Calculated properties

PBE predicts that LaCoCu12 (Fm-3c) has a formation energy of -0.07 eV/atom.
PBE+rVV10L predicts that tetragonal Au$_4$MnO$_4$ (I$\bar{4}$2m) has a computed band gap of 0.00 eV.
PBE gives tetragonal SnHf$_2$Ge$_3$ (I$\bar{4}$m2) a volume of 29.1 Å³/atom.
Stillinger-Weber (force field) predicts that trigonal CdHgZn$_6$S$_8$ (P3m1) (+6.75% shear strain between [11-20] and [1-100]) has an energy relative to the unstrained cell of 9.161 meV/atom and a shear stress of 2.019 GPa.
PBE gives B20 FeSi a volume of 11.1 Å³/atom.
PBE+D3(BJ) gives monoclinic Ta$_2$WS$_6$ (Cm) (+0.75% biaxial strain in the (001) plane) a density of states within about 0.2 eV of the Fermi level of 0.535 states/eV per atom, an energy relative to the unstrained cell of 1.546 meV/atom and a mean in-plane stress, positive in tension of 2.001 GPa.
CHGNet 0.3.0 (machine-learned potential) gives tetragonal Zr$_3$TiO$_8$ (I$\bar{4}$2m) a volume of 11.5 Å³/atom.
PBE predicts that cubic AlAs (+1.5% biaxial strain in the (001) plane, other dimensions held) has a static dielectric constant of 12.0. Experimentally, unstrained AlAs (zincblende, F-43m) has a static permittivity of 10.06.
PBE+U predicts that orthorhombic La$_2$Mn$_2$SiO$_7$ (P2$_1$2$_1$2) has a largest spin moment on one atom of 4.500 μB.
r2SCAN gives trigonal In$_3$PSb$_2$ (P3m1) a volume of 31.9 Å³/atom.
SevenNet-0 (machine-learned potential) predicts that monoclinic LaScHf$_2$O$_7$ (C2) (C2 order with 100% unlike pairs) has a volume of 16.2 Å³/atom.
PBE gives Zr4SiC (Imma) a volume of 20.2 Å³/atom.
PET-MAD-S 1.6 (machine-learned potential) predicts that ZrSi2O6 (C222) (+3% biaxial strain in the (010) plane) has an energy relative to the unstrained cell of 12.61 meV/atom and a mean in-plane stress, positive in tension of 4.043 GPa.
PBEsol predicts that CsGa7 (R-3m) has a density of states within about 0.4 eV of the Fermi level of 0.156 states/eV per atom.
rev-vdW-DF2 gives rhombohedral Ge$_2$BiSbTe$_5$ (R3m) a volume of 31.3 Å³/atom.
rev-vdW-DF2 gives monoclinic Cd$_2$Sn$_2$S$_3$Se (Pm) (on the lattice of Pb2Sn2S3Se) a computed band gap of 0.51 eV.